Simulation summary

When ordered Cd<sub>0.5</sub>Zn<sub>0.5</sub>Se (Pmn2<sub>1</sub>) is calculated with DFT-PBE (remark: doubtful), the mean high-frequency relative permittivity is 7.753 and the long-wavelength refractive index n<sub>∞</sub> averaged over polarisation directions is 2.784.